Formula & Space group & Case & Functional & Remark & Result & experimental value \\
\hline
1T-hafnium disulfide & P-3m1, #164 & point defect Br_S, -3% (0001) epitaxial strain, dopant fraction 1/18 & PBE+D3(BJ) & - & lattice constant a 3.497 Å; lattice constant c 5.892 Å; mean distance from the doped site to its 3 nearest neighbours 2.745 Å; change in volume per atom 1.220 % & - \\
magnesium tin nitride & R3m, #160 & neutral point defect v_N (next to 1 Mg and 3 Sn), 28-atom supercell, elemental reference states & PBE & doubtful: it includes the strain energy of another functional's geometry & formation energy 1.41 eV & - \\
CN2NbTa2 (010) & Amm2, #38 & t_film = 13.8 Å & r2SCAN & - & density of states within about 0.2 eV of the Fermi level 0.350 states/eV per atom & - \\
β-As2BaZn2 & - & - & r2SCAN & doubtful & density of states within about 0.2 eV of the Fermi level 0.024 states/eV per atom & - \\
Sn2SSe3 & Pc & sheet, 1 layer & LDA & doubtful: it includes the strain energy of another functional's geometry & formation energy -0.32 eV/atom & - \\
AlFe & Pm-3m & (110) surface, 10.1 Å film & PBE & - & magnetic moment 0.62 μB/atom & - \\
Fe3Co3IrIn & Pmmm & - & PBEsol & - & density 10.83 g/cm³; mean distance to the nearest neighbour 2.465 Å; lattice constant a 2.924 Å; lattice constant b 4.148 Å; lattice constant c 8.236 Å; mean distance from Ir to its 8 nearest neighbours 2.552 Å & - \\
GeHfO8TiZr & I-4, #82 & - & r2SCAN & - & transverse speed of sound in a polycrystal 2.881 km/s; elastic Debye temperature 441.9 K & - \\
AlCuGa & - & (110) film, ~8 Å thick, outermost Al replaced by In & PBE & - & work function 4.39 eV & - \\
titanium dioxide (10-11) & P6_222, #180 & t_film = 7.8 Å & PBE & - & theoretical band gap 3.31 eV & bulk TiO2 (tetragonal): band gap 3.05 eV \\
CCaFKO3 (11-20) & P-6m2, #187 & t_film = 7.7 Å & WC & doubtful: it includes the strain energy of another functional's geometry & surface energy 0.54 J/m2 & - \\
F3Mg3N & Pm-3m, #221 & neutral point defect v_N, 28-atom supercell & PBEsol & - & theoretical widest gap near the Fermi level 3.326 eV; theoretical gap between filled and empty levels 0.000 eV & - \\
Sc & Fm-3m & (111) surface, 8.1 Å film & r2SCAN & - & mean distance to the nearest neighbour 3.253 Å; distance between the film's outermost nuclei 5.283 Å; shortest distance between two atoms 3.253 Å & - \\
barium iodide & P31m, #157 & neutral point defect v_Ba (site 1 of 2), 27-atom supercell & r2SCAN & - & net spin moment of the cell 2 μB; largest spin moment on one atom 0.185 μB & - \\
chalcopyrite copper indium sulfide (110) & - & t_film = 7.8 Å & PBEsol & - & electron affinity 4.40 eV & CuInS2 (chalcopyrite, I-42d): electron affinity 4.04 eV \\
α-silver(II) fluoride & Pbca, #61 & sheet, 2-layer & PBEsol+D3(BJ) & - & work function 6.77 eV & - \\
Au3KRb2Sb2 & R-3m, #166 & neutral point defect v_Au, 32-atom supercell, elemental reference states & PBEsol & doubtful & formation energy 0.86 eV & - \\
L21 AlRu2Ti & - & point defect Nb_Al, 25% Nb doping & r2SCAN & doubtful & density of states within about 0.4 eV of the Fermi level 0.388 states/eV per atom & - \\
gamma-titanium aluminide (110) & - & t_film = 14.0 Å & PBE & - & density of states within about 0.2 eV of the Fermi level 0.990 states/eV per atom & - \\
Ca3TiCBi2 & P-6m2 & S substituting for Bi, 1 in 8 & r2SCAN & - & density of states within about 0.4 eV of the Fermi level 0.515 states/eV per atom & - \\
lutetium pyrosilicate & C2/m, #12 & - & MS2 & doubtful: it includes the strain energy of another functional's geometry & formation energy -3.43 eV/atom & - \\
lithium hexafluoroplatinate(IV) & P4_2/mnm, #136 & (001) surface plane, t_film = 4.6 Å & rSCAN & doubtful: it includes the strain energy of another functional's geometry & surface energy 0.40 J/m2 & - \\
hcp thallium (11-20) & - & t_film = 10.3 Å & r2SCAN & - & work function 3.68 eV & Tl (P63/mmc): work function 3.84 eV (contact potential difference) \\
Cs2NbSbO6 & Fm-3m & - & PBEsol & doubtful & hole mass (harmonic mean over directions) 0.835 m_e & - \\